Simulation summary

optB88-vdW//rev-vdW-DF2 gives CH3C(C)CHC(CH3)CH2O adsorbed on the Ru (0001) facet (remark: the same calculation in rev-vdW-DF2 missed its lab check) an E_form (ref. CH4(g), H2O(g), H2(g)) of 4.82 eV.